Within r2SCAN+rVV10, a neutral bromine-site vacancy (VBr) in GdOBr (space group P4/nmm) (Br-rich) is found to have a formation energy of 4.23 eV.
A neutral Bi vacancy in Y2BiO2 (space group I4/mmm) (Bi-rich) was studied in DFT (r2SCAN), where its formation energy equals 1.08 eV.
A neutral oxygen-site vacancy (VO) in h-YInO3 (site 4b at 1/3 2/3 0.24, O-rich) was studied in DFT (r2SCAN), where its formation energy equals 3.91 eV.
Within DFT (r2SCAN), a neutral Sm vacancy in SmIr2Ge2 (space group P4/nmm) (Sm-rich) is found to have a formation energy of 4.68 eV.